Q: What does DFT-r2SCAN give for the (001) surface of Sc6Zr2O (C2/m)?
A: The surface energy per unit area is 1.20 J/m2.

Task: estimate the DFT-r2SCAN result for Ca3UO6 (01-12) (R-3, rhombohedral).
Answer: surface energy per unit area 1.02 J/m2

Q: What does DFT-r2SCAN give for the (21-30) surface of YRh5 (P6/mmm)?
A: The surface energy per unit area is 2.04 J/m2.

Q: What does DFT-r2SCAN give for NaMg4Ga (001) (Pmma, orthorhombic)?
A: The surface energy per unit area is 0.44 J/m2.

Q: What does DFT-r2SCAN give for VMo4Si3 (001) (I4/mcm, tetragonal)?
A: The surface energy per unit area is 2.49 J/m2.

Task: estimate the DFT-r2SCAN result for the (112) surface of SrGa2Al2 (I4/mmm).
Answer: surface energy per unit area 0.76 J/m2

Task: estimate the r2SCAN+rVV10 result for the (010) surface of La2Ti2O7 (Cmc21).
Answer: surface energy per unit area 0.86 J/m2

Task: estimate the DFT-r2SCAN result for Ni3In7 (110) (Im-3m, cubic) (spin polarization neglected).
Answer: surface energy per unit area 0.98 J/m2